1. Be2Ni3Si2 (space group R-3m), (01-18) face, NM calculation: DFT-r2SCAN surface energy 1.98 J m⁻²
2. NbTaRb2O6 (space group R3m): DFT-r2SCAN computed lowest direct bandgap 2.94 eV
3. ReRuAl (space group P4mm), (100) surface: DFT-PBEsol work function Φ 4.13 eV
4. Be2GeSiN4 (space group Pmn2_1): DFT-HSE06 mean atomic volume 8.7 Å^3/atom
5. cristobalite-type BAsO4 (space group I-4), temperature: 300: Boltzmann equation in the hybrid HSE06 average lattice thermal conductivity at 300 K (HSE06) 42.5 W/(m·K), smallest principal value of the HSE06 BTE lattice thermal conductivity tensor at 300 K 35.05 W/(m·K), highest-to-lowest directional ratio of lattice thermal conductivity κl at 300 K obtained by solving the BTE with HSE06 1.32, phonon ⟨Γ/ω⟩ at 300 K (HSE06, BTE) 0.76 %, relative coherence contribution to the lattice thermal conductivity at 300 K (BTE, HSE06) 0.24 %
6. MgSc3NOF12 (space group R3m): r²SCAN+rVV10 mean atomic volume 16.8 Å^3/atom
7. Hf3ScB8 (space group P6/mmm), spin-orbit: if heavy: the Boltzmann equation for a metal (on r²SCAN's electron-phonon coupling, with PBEsol's spin-orbit correction) ρph(300 K) 6.71 μΩ·cm, electrical resistivity due to phonon scattering at 300 K in the direction of highest conductivity (r²SCAN plus any spin-orbit coupling correction) 6.65 μΩ·cm, resistivity along the most resistive direction divided by that along the least resistive (r²SCAN, any spin-orbit correction included) 1.03, electron MFP at 300 K (r²SCAN, incl. SOC correction if any) 28.2 nm, τ_Drude (300 K, r2SCAN, SOC-corrected where applicable) 32.4 fs, r2SCAN square-wire resistivity ρ (w = 8 nm, T = 300 K, any SOC correction included) 24.4 μΩ·cm
8. RuReSi2 (space group Fm-3m): DFT-r2SCAN 58.4 nm reflectivity calculated with time-dependent DFT 47.4 %, 30.4 nm reflectivity calculated with time-dependent DFT 0.69 %, TD-DFT optical penetration depth δp at λ = 58.4 nm 6.7 nm, TD-DFT optical penetration depth δp at λ = 30.4 nm 31.4 nm
9. In3Te2Se2 (space group C2/m): r²SCAN+rVV10 signed spin polarisation of the current (majority +, minority −) 0.00 %, RMS Fermi velocity vF,rms 7.89 10⁵ m/s, lowest plasma frequency ωp along any direction 2.50 eV, product of bulk resistivity and electron mean free path 33.5 10⁻¹⁶ Ω m², resistivity–mean free path product along the most favorable axis 26.2 10⁻¹⁶ Ω m², worst-axis ρλ product 61.2 10⁻¹⁶ Ω m²
10. BiRu2O7 (space group I212121): DFT-r2SCAN maximum atomic magnetic moment μ_max 1.12 Bohr magnetons, magnetization 0.00 T, unsigned degree of spin polarisation at EF 0.00 %, magnetic energy difference ΔE = E_other − EFM (lowest-energy other order) -63 meV per magnetic atom
11. Sn2In6Cd2AsP9 (space group C2): r²SCAN+rVV10 calculated density 4.88 g/cm^3, ΔE vs. competing phases 5 meV/atom, cohesive energy Ec 3.30 eV atom⁻¹
12. TaZn3Y3Ba5O15 (space group P6_3mc): DFT-r2SCAN net magnetization 0.00 μ_B/atom